Simulation summary

The B interstitial (B(i)) in amorphous Zr0.3333O0.6667 (mean over sites) was studied in DFT-HSE06 (remark: this method missed its lab check; a learned potential made the glass), where its vertical trap level above the valence band edge for q = +1 → +2 equals 2.03 eV and its vertical CTL (+1 → +2) depth from the CBM equals 3.14 eV.